Calculated properties

crystal & case & method & remark & Hf-177 isotropic HFCC [MHz] & dipolar ¹⁷⁷Hf hyperfine coupling constant T (A∥ = a$_{iso}$ + 2T) [MHz] \\
\hline
m-HfO$_{2}$ & Os on the Hf site ($\mathrm{Os_{Hf}}$), charge -3, spin 1/2, about C1 symmetry, nucleus: Hf with 7 O at 2.05 to 2.21 Å, 3.52 Å from the atom with the most spin, mean of 2 alike & HSE06 & hardly checked against measurements for such a metal; this charge is never the stable one; the isotropic part lacks core polarization & 9.14 & 0.60 \\